Simulation summary

| compound | space group | method | remark | result |
|---|---|---|---|---|
| TmAgSn | P63mc | HSE06 | - | undoped conductivity over relaxation time (300 K) 98 ×10¹⁸ per Ω m s; undoped conductivity over relaxation time (600 K) 98 ×10¹⁸ per Ω m s; undoped conductivity over relaxation time (900 K) 99 ×10¹⁸ per Ω m s |
| CuPt-ordered In0.5Ga0.5As | R3m, No. 160 | HSE06+SOC | - | undoped conductivity over relaxation time (300 K) 0.00040 ×10¹⁸ per Ω m s; undoped conductivity over relaxation time (600 K) 0.052 ×10¹⁸ per Ω m s; undoped conductivity over relaxation time (900 K) 0.33 ×10¹⁸ per Ω m s |
| Si3C | P-4m2, No. 115 | r²SCAN+SOC | The undoped crystal's own electrons and holes change the coefficient by 10 μV/K or more up to 10²⁰ per cm³ at 300 K, up to 10²¹ at 600 K and up to 10²¹ at 900 K, and the second set's often at heavier doping and lower temperature too. Those values hang on the overlap, and on giving electrons and holes the same relaxation time. r2SCAN can close a real gap. HSE06 gives these bands no gap | undoped conductivity over relaxation time (a, 300 K) 46 ×10¹⁸ per Ω m s; undoped conductivity over relaxation time (a, 600 K) 55 ×10¹⁸ per Ω m s; undoped conductivity over relaxation time (a, 900 K) 67 ×10¹⁸ per Ω m s; undoped conductivity over relaxation time (c, 300 K) 21 ×10¹⁸ per Ω m s; undoped conductivity over relaxation time (c, 600 K) 25 ×10¹⁸ per Ω m s; undoped conductivity over relaxation time (c, 900 K) 31 ×10¹⁸ per Ω m s |
| Ag2HgGeTe3Se | Cm | r²SCAN+SOC | The undoped crystal's own electrons and holes change the coefficient by 10 μV/K or more up to 10¹⁸ per cm³ at 300 K, up to 10¹⁹ at 600 K and up to 10²⁰ at 900 K, and the second set's often at heavier doping and lower temperature too. Those values, of which some even have their sign reversed, hang on the gap, and on giving electrons and holes the same relaxation time. r2SCAN usually makes a gap too narrow. HSE06 gives these bands a gap of 0.38 eV | undoped conductivity over relaxation time (third, 300 K) 0.12 ×10¹⁸ per Ω m s; undoped conductivity over relaxation time (third, 600 K) 0.91 ×10¹⁸ per Ω m s; undoped conductivity over relaxation time (third, 900 K) 2.6 ×10¹⁸ per Ω m s |
| CdAg2SiSe2S2 | Fmm2, No. 42 | r²SCAN+SOC | The undoped crystal's own electrons and holes change the coefficient by 10 μV/K or more up to 10¹⁸ per cm³ at 900 K, and the second set's often at heavier doping and lower temperature too. Those values hang on the gap, and on giving electrons and holes the same relaxation time. r2SCAN usually makes a gap too narrow. HSE06 gives these bands a gap of 1.54 eV | undoped conductivity over relaxation time (a, 600 K) 0.00064 ×10¹⁸ per Ω m s; undoped conductivity over relaxation time (a, 900 K) 0.025 ×10¹⁸ per Ω m s; undoped conductivity over relaxation time (b, 600 K) 0.00057 ×10¹⁸ per Ω m s; undoped conductivity over relaxation time (b, 900 K) 0.022 ×10¹⁸ per Ω m s; undoped conductivity over relaxation time (c, 600 K) 0.00039 ×10¹⁸ per Ω m s; undoped conductivity over relaxation time (c, 900 K) 0.015 ×10¹⁸ per Ω m s |
| Sr2LiSi3 | Fddd, No. 70 | r²SCAN+SOC | The undoped crystal's own electrons and holes change the coefficient by 10 μV/K or more up to 10²⁰ per cm³ at 300 K, up to 10²⁰ at 600 K and up to 10²¹ at 900 K, and the second set's often at heavier doping and lower temperature too. Those values, of which some even have their sign reversed, hang on the gap, and on giving electrons and holes the same relaxation time. r2SCAN usually makes a gap too narrow. HSE06 gives these bands no gap | undoped conductivity over relaxation time (c, 300 K) 1.3 ×10¹⁸ per Ω m s; undoped conductivity over relaxation time (c, 600 K) 3.7 ×10¹⁸ per Ω m s; undoped conductivity over relaxation time (c, 900 K) 6.3 ×10¹⁸ per Ω m s |
| MnP4 | Cc, No. 9 | r²SCAN+SOC | The undoped crystal's own electrons and holes change the coefficient by 10 μV/K or more up to 10¹⁸ per cm³ at 600 K and up to 10¹⁹ at 900 K, and the second set's often at heavier doping and lower temperature too. Those values hang on the gap, and on giving electrons and holes the same relaxation time. r2SCAN usually makes a gap too narrow. HSE06 gives these bands a gap of 1.70 eV | undoped conductivity over relaxation time (best conducting, 600 K) 0.0096 ×10¹⁸ per Ω m s; undoped conductivity over relaxation time (best conducting, 900 K) 0.17 ×10¹⁸ per Ω m s; undoped conductivity over relaxation time (second, 600 K) 0.0083 ×10¹⁸ per Ω m s; undoped conductivity over relaxation time (second, 900 K) 0.14 ×10¹⁸ per Ω m s; undoped conductivity over relaxation time (third, 600 K) 0.0052 ×10¹⁸ per Ω m s; undoped conductivity over relaxation time (third, 900 K) 0.085 ×10¹⁸ per Ω m s |
| Cu4BaS3 | Cmcm, No. 63 | r²SCAN+SOC | The undoped crystal's own electrons and holes change the coefficient by 10 μV/K or more up to 10¹⁸ per cm³ at 300 K, up to 10¹⁹ at 600 K and up to 10²⁰ at 900 K, and the second set's often at heavier doping and lower temperature too. Those values, of which some even have their sign reversed, hang on the gap, and on giving electrons and holes the same relaxation time. r2SCAN usually makes a gap too narrow. HSE06 gives these bands a gap of 0.88 eV | undoped conductivity over relaxation time (a, 300 K) 0.046 ×10¹⁸ per Ω m s; undoped conductivity over relaxation time (a, 600 K) 0.75 ×10¹⁸ per Ω m s; undoped conductivity over relaxation time (a, 900 K) 2.4 ×10¹⁸ per Ω m s; undoped conductivity over relaxation time (b, 300 K) 0.016 ×10¹⁸ per Ω m s; undoped conductivity over relaxation time (b, 600 K) 0.26 ×10¹⁸ per Ω m s; undoped conductivity over relaxation time (b, 900 K) 0.82 ×10¹⁸ per Ω m s |
| Mg6Ge2Si | Immm, No. 71 | r²SCAN+SOC | The undoped crystal's own electrons and holes change the coefficient by 10 μV/K or more up to 10¹⁹ per cm³ at 600 K and up to 10²⁰ at 900 K, and the second set's often at heavier doping and lower temperature too. Those values, of which some even have their sign reversed, hang on the gap, and on giving electrons and holes the same relaxation time. r2SCAN usually makes a gap too narrow. HSE06 gives these bands a gap of 0.47 eV | undoped conductivity over relaxation time (a, 300 K) 0.0014 ×10¹⁸ per Ω m s; undoped conductivity over relaxation time (a, 600 K) 0.20 ×10¹⁸ per Ω m s; undoped conductivity over relaxation time (a, 900 K) 1.4 ×10¹⁸ per Ω m s; undoped conductivity over relaxation time (b, 300 K) 0.0014 ×10¹⁸ per Ω m s; undoped conductivity over relaxation time (b, 600 K) 0.20 ×10¹⁸ per Ω m s; undoped conductivity over relaxation time (b, 900 K) 1.4 ×10¹⁸ per Ω m s |
| ZrTe3 | P2_1/m, No. 11 | HSE06+SOC | - | undoped conductivity over relaxation time (300 K) 230 ×10¹⁸ per Ω m s; undoped conductivity over relaxation time (600 K) 230 ×10¹⁸ per Ω m s; undoped conductivity over relaxation time (900 K) 230 ×10¹⁸ per Ω m s |
| Ba5Sb3F | I4/mcm | r²SCAN+SOC | The undoped crystal's own electrons and holes change the coefficient by 10 μV/K or more up to 10¹⁸ per cm³ at 900 K, and the second set's often at heavier doping and lower temperature too. Those values hang on the gap, and on giving electrons and holes the same relaxation time. r2SCAN usually makes a gap too narrow. HSE06 gives these bands a gap of 0.95 eV | undoped conductivity over relaxation time (a, 600 K) 0.0032 ×10¹⁸ per Ω m s; undoped conductivity over relaxation time (a, 900 K) 0.069 ×10¹⁸ per Ω m s; undoped conductivity over relaxation time (c, 600 K) 0.0013 ×10¹⁸ per Ω m s; undoped conductivity over relaxation time (c, 900 K) 0.033 ×10¹⁸ per Ω m s |
| IrBiP | P21/c | HSE06+SOC | - | undoped conductivity over relaxation time (third, 300 K) 0.00027 ×10¹⁸ per Ω m s; undoped conductivity over relaxation time (third, 600 K) 0.064 ×10¹⁸ per Ω m s; undoped conductivity over relaxation time (third, 900 K) 0.52 ×10¹⁸ per Ω m s |
| Ho2Mo2C3 | C2/m | r²SCAN+SOC | The undoped crystal's own electrons and holes change the coefficient by 10 μV/K or more up to 10²¹ per cm³ at 300 K, up to 10²¹ at 600 K and up to 10²¹ at 900 K, and the second set's often at heavier doping and lower temperature too. Those values, of which some even have their sign reversed, hang on the overlap, and on giving electrons and holes the same relaxation time. r2SCAN can close a real gap | undoped conductivity over relaxation time (third, 300 K) 110 ×10¹⁸ per Ω m s; undoped conductivity over relaxation time (third, 600 K) 110 ×10¹⁸ per Ω m s; undoped conductivity over relaxation time (third, 900 K) 110 ×10¹⁸ per Ω m s |
| HfGeSe | P4/nmm, No. 129 | r²SCAN+SOC | The undoped crystal's own electrons and holes change the coefficient by 10 μV/K or more up to 10²⁰ per cm³ at 300 K, up to 10²¹ at 600 K and up to 10²¹ at 900 K, and the second set's often at heavier doping and lower temperature too. Those values hang on the overlap, and on giving electrons and holes the same relaxation time. r2SCAN can close a real gap. HSE06 gives these bands no gap | undoped conductivity over relaxation time (300 K) 82 ×10¹⁸ per Ω m s; undoped conductivity over relaxation time (600 K) 130 ×10¹⁸ per Ω m s; undoped conductivity over relaxation time (900 K) 170 ×10¹⁸ per Ω m s |
| DyCuGe | P63mc | r²SCAN+SOC | The undoped crystal's own electrons and holes change the coefficient by 10 μV/K or more up to 10²¹ per cm³ at 300 K, up to 10²¹ at 600 K and up to 10²¹ at 900 K, and the second set's often at heavier doping and lower temperature too. Those values, of which some even have their sign reversed, hang on the overlap, and on giving electrons and holes the same relaxation time. r2SCAN can close a real gap. In the DFT code and without spin-orbit coupling, HSE06 gives these bands no gap | undoped conductivity over relaxation time (300 K) 96 ×10¹⁸ per Ω m s; undoped conductivity over relaxation time (600 K) 98 ×10¹⁸ per Ω m s; undoped conductivity over relaxation time (900 K) 100 ×10¹⁸ per Ω m s |
| BeAs2 | C2/c, No. 15 | r²SCAN+SOC | The undoped crystal's own electrons and holes change the coefficient by 10 μV/K or more up to 10¹⁸ per cm³ at 600 K and up to 10¹⁹ at 900 K, and the second set's often at heavier doping and lower temperature too. Those values hang on the gap, and on giving electrons and holes the same relaxation time. r2SCAN usually makes a gap too narrow. HSE06 gives these bands a gap of 0.92 eV | undoped conductivity over relaxation time (300 K) 4.5e-05 ×10¹⁸ per Ω m s; undoped conductivity over relaxation time (600 K) 0.029 ×10¹⁸ per Ω m s; undoped conductivity over relaxation time (900 K) 0.35 ×10¹⁸ per Ω m s |
| ordered Ge0.1875Si0.8125 | P1, No. 1 | r²SCAN+SOC | The undoped crystal's own electrons and holes change the coefficient by 10 μV/K or more up to 10¹⁹ per cm³ at 900 K, and the second set's often at heavier doping and lower temperature too. Those values hang on the gap, and on giving electrons and holes the same relaxation time. r2SCAN usually makes a gap too narrow. HSE06 gives these bands a gap of 1.06 eV | undoped conductivity over relaxation time (600 K) 0.010 ×10¹⁸ per Ω m s; undoped conductivity over relaxation time (900 K) 0.20 ×10¹⁸ per Ω m s |
| ZnNdAsO | P4/nmm, No. 129 | r²SCAN+SOC | The undoped crystal's own electrons and holes change the coefficient by 10 μV/K or more up to 10¹⁸ per cm³ at 900 K, and the second set's often at heavier doping and lower temperature too. Those values hang on the gap, and on giving electrons and holes the same relaxation time. r2SCAN usually makes a gap too narrow. In the DFT code and without spin-orbit coupling, HSE06 gives these bands a gap of 1.61 eV | undoped conductivity over relaxation time (600 K) 0.00013 ×10¹⁸ per Ω m s; undoped conductivity over relaxation time (900 K) 0.0087 ×10¹⁸ per Ω m s |
| TiTeSe4 | Imma, No. 74 | r²SCAN+SOC | The undoped crystal's own electrons and holes change the coefficient by 10 μV/K or more up to 10¹⁸ per cm³ at 300 K, up to 10¹⁹ at 600 K and up to 10²⁰ at 900 K, and the second set's often at heavier doping and lower temperature too. Those values hang on the gap, and on giving electrons and holes the same relaxation time. r2SCAN usually makes a gap too narrow. HSE06 gives these bands a gap of 0.45 eV | undoped conductivity over relaxation time (300 K) 0.067 ×10¹⁸ per Ω m s; undoped conductivity over relaxation time (600 K) 0.86 ×10¹⁸ per Ω m s; undoped conductivity over relaxation time (900 K) 2.7 ×10¹⁸ per Ω m s |
| BiBa5SbO2 | P4/mmm, No. 123 | HSE06+SOC | - | undoped conductivity over relaxation time (300 K) 3.2e-05 ×10¹⁸ per Ω m s; undoped conductivity over relaxation time (600 K) 0.015 ×10¹⁸ per Ω m s; undoped conductivity over relaxation time (900 K) 0.15 ×10¹⁸ per Ω m s |
| In2AgSbTe2 | Cmc2_1, No. 36 | r²SCAN+SOC | The undoped crystal's own electrons and holes change the coefficient by 10 μV/K or more up to 10¹⁸ per cm³ at 300 K, up to 10¹⁹ at 600 K and up to 10²⁰ at 900 K, and the second set's often at heavier doping and lower temperature too. Those values, of which some even have their sign reversed, hang on the gap, and on giving electrons and holes the same relaxation time. r2SCAN usually makes a gap too narrow. HSE06 gives these bands a gap of 0.35 eV | undoped conductivity over relaxation time (c, 300 K) 0.090 ×10¹⁸ per Ω m s; undoped conductivity over relaxation time (c, 600 K) 1.0 ×10¹⁸ per Ω m s; undoped conductivity over relaxation time (c, 900 K) 2.7 ×10¹⁸ per Ω m s |
| BaSn2O3 | C2/c | r²SCAN+SOC | - | undoped conductivity over relaxation time (900 K) 0.0034 ×10¹⁸ per Ω m s |
| SrCaZnSb2 | Cmc21 | r²SCAN+SOC | The undoped crystal's own electrons and holes change the coefficient by 10 μV/K or more up to 10¹⁹ per cm³ at 600 K and up to 10¹⁹ at 900 K, and the second set's often at heavier doping and lower temperature too. Those values, of which some even have their sign reversed, hang on the gap, and on giving electrons and holes the same relaxation time. r2SCAN usually makes a gap too narrow. HSE06 gives these bands a gap of 0.42 eV | undoped conductivity over relaxation time (300 K) 0.0060 ×10¹⁸ per Ω m s; undoped conductivity over relaxation time (600 K) 0.22 ×10¹⁸ per Ω m s; undoped conductivity over relaxation time (900 K) 0.95 ×10¹⁸ per Ω m s |
| Ru2B3 | P6_3/mmc, No. 194 | r²SCAN+SOC | The undoped crystal's own electrons and holes change the coefficient by 10 μV/K or more up to 10²¹ per cm³ at 300 K, up to 10²¹ at 600 K and up to 10²¹ at 900 K, and the second set's often at heavier doping and lower temperature too. Those values hang on the overlap, and on giving electrons and holes the same relaxation time. r2SCAN can close a real gap | undoped conductivity over relaxation time (300 K) 490 ×10¹⁸ per Ω m s; undoped conductivity over relaxation time (600 K) 490 ×10¹⁸ per Ω m s; undoped conductivity over relaxation time (900 K) 500 ×10¹⁸ per Ω m s |
| SrAgScSe3 | P21/m | HSE06+SOC | - | undoped conductivity over relaxation time (900 K) 0.00093 ×10¹⁸ per Ω m s |
| ordered Hg0.5Cd0.25Zn0.25S | I-42m, No. 121 | HSE06+SOC | - | undoped conductivity over relaxation time (a, 900 K) 0.0013 ×10¹⁸ per Ω m s; undoped conductivity over relaxation time (c, 900 K) 0.0012 ×10¹⁸ per Ω m s |
| TiCaN2 | Pmmn, No. 59 | HSE06+SOC | - | undoped conductivity over relaxation time (900 K) 7.6e-05 ×10¹⁸ per Ω m s |
| orthorhombic SiP2 | Pbam, No. 55 | r²SCAN+SOC | - | undoped conductivity over relaxation time (a, 900 K) 0.0010 ×10¹⁸ per Ω m s; undoped conductivity over relaxation time (b, 900 K) 0.00086 ×10¹⁸ per Ω m s; undoped conductivity over relaxation time (c, 900 K) 0.0059 ×10¹⁸ per Ω m s |
| delta′-NbN | P6_3/mmc, No. 194 | r²SCAN+SOC | The undoped crystal's own electrons and holes change the coefficient by 10 μV/K or more up to 10²¹ per cm³ at 300 K, up to 10²¹ at 600 K and up to 10²¹ at 900 K, and the second set's often at heavier doping and lower temperature too. Those values hang on the overlap, and on giving electrons and holes the same relaxation time. r2SCAN can close a real gap. HSE06 gives these bands no gap | undoped conductivity over relaxation time (a, 300 K) 170 ×10¹⁸ per Ω m s; undoped conductivity over relaxation time (a, 600 K) 170 ×10¹⁸ per Ω m s; undoped conductivity over relaxation time (a, 900 K) 180 ×10¹⁸ per Ω m s; undoped conductivity over relaxation time (c, 300 K) 240 ×10¹⁸ per Ω m s; undoped conductivity over relaxation time (c, 600 K) 240 ×10¹⁸ per Ω m s; undoped conductivity over relaxation time (c, 900 K) 240 ×10¹⁸ per Ω m s |
| ordered InAs0.25P0.75 | P-43m, No. 215 | r²SCAN+SOC | The undoped crystal's own electrons and holes change the coefficient by 10 μV/K or more up to 10¹⁸ per cm³ at 900 K, and the second set's often at heavier doping and lower temperature too. Those values hang on the gap, and on giving electrons and holes the same relaxation time. r2SCAN usually makes a gap too narrow. HSE06 gives these bands a gap of 1.10 eV | undoped conductivity over relaxation time (600 K) 0.0018 ×10¹⁸ per Ω m s; undoped conductivity over relaxation time (900 K) 0.043 ×10¹⁸ per Ω m s |
| Sr8Sb4OF2 | I4/mmm, No. 139 | r²SCAN+SOC | - | undoped conductivity over relaxation time (a, 600 K) 6.9e-05 ×10¹⁸ per Ω m s; undoped conductivity over relaxation time (a, 900 K) 0.0054 ×10¹⁸ per Ω m s; undoped conductivity over relaxation time (c, 600 K) 3.6e-06 ×10¹⁸ per Ω m s; undoped conductivity over relaxation time (c, 900 K) 0.00022 ×10¹⁸ per Ω m s |
| CuScAs2O7 | C2 | r²SCAN+SOC | The undoped crystal's own electrons and holes change the coefficient by 10 μV/K or more up to 10¹⁹ per cm³ at 600 K and up to 10²⁰ at 900 K, and the second set's often at heavier doping and lower temperature too. Those values, of which some even have their sign reversed, hang on the gap, and on giving electrons and holes the same relaxation time. r2SCAN usually makes a gap too narrow. HSE06 gives these bands a gap of 2.11 eV; The holes are so heavy that they may hop rather than move in bands, which the calculation assumes | undoped conductivity over relaxation time (best conducting, 600 K) 0.072 ×10¹⁸ per Ω m s; undoped conductivity over relaxation time (best conducting, 900 K) 0.70 ×10¹⁸ per Ω m s; undoped conductivity over relaxation time (second, 600 K) 0.058 ×10¹⁸ per Ω m s; undoped conductivity over relaxation time (second, 900 K) 0.57 ×10¹⁸ per Ω m s; undoped conductivity over relaxation time (third, 600 K) 0.054 ×10¹⁸ per Ω m s; undoped conductivity over relaxation time (third, 900 K) 0.52 ×10¹⁸ per Ω m s |